{"formula": "Cs8Ag3AuBi4", "sg": "C2/m, no. 12", "xc": "PBEsol+D3", "E_f [eV/atom]": -0.36}
{"formula": "PdAg3", "sg": "P6_3/mmc, no. 194", "case": "(0001) surface, thickness t = 11.6 Å", "xc": "GGA-PBEsol", "remark": "doubtful", "DOS within ~0.2 eV of E_F [states/eV per atom]": 0.293}
{"formula": "WMo4S4Se6", "case": "Sb incorporated on the Se sublattice (site 1 of 6) in a sheet, sublattice concentration 1/12", "xc": "HSE", "remark": "doubtful: a hybrid seldom loses a moment, so this one has probably kept a false state from its start", "computed largest energy gap near the Fermi level [eV]": 1.731, "computed energy gap between occupied and unoccupied states [eV]": 0.000, "total spin magnetic moment of the cell [μ_B]": 0.000, "maximum local spin moment [μ_B]": 0.000}
{"formula": "CsAuC2", "sg": "P4/mmm, no. 123", "case": "(110) surface, thickness t = 6.7 Å", "xc": "optB88-vdW", "computed band-gap energy [eV]": 2.11}
{"formula": "Ti2TaNbSe8", "sg": "Cm, no. 8", "xc": "PET-OMAD-S (machine-learned potential)", "G_Hill [GPa]": 28.25, "polycrystalline Young's modulus (Hill) [GPa]": 70.69, "highest Γ-point phonon frequency of the simulation cell [1/cm]": 275.8, "mixing energy relative to TiNbSe4 and TiTaSe4 in the C2/m structure [meV per atom]": -0.354, "ν_H": 0.251, "v_L (polycrystal) [km/s]": 3.842}
{"formula": "SrZn", "sg": "Pnma", "case": "(001) surface, 12.4 Å film", "xc": "r²SCAN+D3(BJ)-ATM", "workfunction [eV]": 2.72}
{"formula": "Pt4S3Se5", "case": "Bi incorporated on the Pt sublattice (site 4 of 4) in a sheet, 12.5% Bi doping", "xc": "vdW-DF2", "remark": "doubtful", "workfunction [eV]": 5.22}
{"formula": "Ni6Cu4Sn3Bi", "sg": "Cm, no. 8", "case": "Sb incorporated on the Sn sublattice (8-fold site), sublattice concentration 1/9", "xc": "r²SCAN", "remark": "doubtful: the cells may differ in a second way, such as a distortion that only some of them made, so their differences needn't come from the stated change", "DOS within ~0.4 eV of E_F [states/eV per atom]": 0.537}
{"formula": "orpiment (diarsenic trisulfide)", "case": "Cd incorporated on the As sublattice (site 2 of 2), sublattice concentration 1/16", "xc": "r²SCAN+D3(BJ)", "substitution energy E_sub [eV]": 0.59}
{"formula": "AsTeS2", "sg": "P1, no. 1", "xc": "HSE06+D3(BJ)", "computed largest energy gap near the Fermi level [eV]": 1.715, "computed energy gap between occupied and unoccupied states [eV]": 1.715}
{"formula": "TiNbN2", "sg": "P2/m, no. 10", "xc": "vdW-DF-C09", "DOS within ~0.4 eV of E_F [states/eV per atom]": 0.436}
{"formula": "MnFeB3", "sg": "Cmcm, no. 63", "case": "(001) surface, thickness t = 7.4 Å", "xc": "r²SCAN", "DOS within ~0.2 eV of E_F [states/eV per atom]": 0.366, "electron spin polarization in an energy window around E_F [%]": -41.14, "maximum local spin moment [μ_B]": 2.904}
{"formula": "MgVO2", "sg": "C2/m, no. 12", "case": "neutral Li in an interstitial position, 32 atoms per supercell, pure elements as reference", "xc": "r²SCAN", "formation energy [eV]": 5.28}
{"formula": "EuRu2Si2", "sg": "I4/mmm, no. 139", "xc": "GGA-PBEsol", "C13 [GPa]": 81.89, "C33 [GPa]": 174.0, "C44 [GPa]": 71.86, "maximum local spin moment [μ_B]": 6.661, "ν_H": 0.260, "v_L (polycrystal) [km/s]": 5.286}
{"formula": "Rb2NiBr4Cl2", "sg": "I4/mmm, no. 139", "xc": "r²SCAN+rVV10", "E_f [eV/atom]": -1.39}
{"formula": "CuRuBr6", "sg": "C2/m, no. 12", "case": "2D form, 1-layer", "xc": "r²SCAN+D3(BJ)", "remark": "doubtful", "computed band-gap energy [eV]": 0.41}